WC gives I1 K3 Mo2 O7 [P63/mmc, hexagonal] (remark: doubtful: it includes the strain energy of another functional's geometry) a formation energy from the elements of -2.00 eV/atom.
RPBE gives Hg2 Mg3 Se6 Zn1 [P1, triclinic] a formation energy from the elements of -0.86 eV/atom.
LDA predicts that Ag1 F4 H2 Na1 [C2/m, monoclinic] (remark: doubtful: it includes the strain energy of another functional's geometry) has a formation energy from the elements of -1.90 eV/atom.
PET-OMat-S (machine-learned potential) predicts that Pt1 S8 Sn3 [R-3m, rhombohedral] has a formation energy from the elements of -0.40 eV/atom.
r²SCAN gives hexagonal BaCoO3 a formation energy from the elements of -2.08 eV/atom.
PET-OMAD-S (machine-learned potential) gives Hf3 N4 Nb1 [C2/m, monoclinic] a formation energy from the elements of -1.76 eV/atom.
PBE predicts that Au1 Pd1 Sn2 [P-3m1, trigonal] has a formation energy from the elements of -0.35 eV/atom.
LDA gives a sheet of Mg3ICl5 [P31m] (1 layer) a formation energy from the elements of -1.95 eV/atom.
r²SCAN predicts that O3 Pb4 S1 [Pm, monoclinic] (remark: doubtful: it includes the strain energy of another functional's geometry) has a formation energy from the elements of -0.94 eV/atom.
TPSS predicts that cubic BaSnO3 [Pm-3m] (remark: doubtful: it includes the strain energy of another functional's geometry) has a formation energy from the elements of -2.32 eV/atom.
PBEsol gives ordered Mg0.5Zn0.5O [R3m, rhombohedral] (remark: doubtful: it includes the strain energy of another functional's geometry) a formation energy from the elements of -2.11 eV/atom.
PBE predicts that AuCu2AsSeS3 [Cm] has a formation energy from the elements of -0.07 eV/atom.
LDA predicts that Al2 Ni1 Ta1 [I-4m2, tetragonal] has a formation energy from the elements of -0.22 eV/atom.
revTPSS predicts that O1 S3 Yb4 [Pm-3m, cubic] has a formation energy from the elements of -2.42 eV/atom.
BLYP gives Cd2HgS2Se [P3m1] (remark: doubtful: it includes the strain energy of another functional's geometry) a formation energy from the elements of -0.58 eV/atom.
PET-OMAD-S (machine-learned potential) gives ordered PtGe0.5Si0.5 [Pmma, orthorhombic] a formation energy from the elements of -0.52 eV/atom.
PET-OMat-S (machine-learned potential) gives Sn4SeS7 [R3m] a formation energy from the elements of -0.38 eV/atom.
PBE+rVV10L gives a 2D sheet of As1 Ga1 P2 Se6 [R3, rhombohedral] (1 layer) (remark: doubtful: it includes the strain energy of another functional's geometry) a formation energy from the elements of -0.04 eV/atom.
PET-MAD-S 1.6 (machine-learned potential) gives Cu1 F4 In1 [C2/m, monoclinic] a formation energy from the elements of -2.19 eV/atom.
PET-MAD-S 1.6 (machine-learned potential) predicts that As5 Ga6 In2 N3 [Pm, monoclinic] has a formation energy from the elements of -0.22 eV/atom.
PBE predicts that LaTiO3 [I4/mcm] has a formation energy from the elements of -3.23 eV/atom.
PBE predicts that In1 O6 Ti3 [R3, rhombohedral] has a formation energy from the elements of -2.45 eV/atom.
MACE-MPA-0 (machine-learned potential) gives Na2Ga2Si3GeO12 [P1] a formation energy from the elements of -2.43 eV/atom.
LDA predicts that HfGe2TiO8 [I-4] has a formation energy from the elements of -2.83 eV/atom.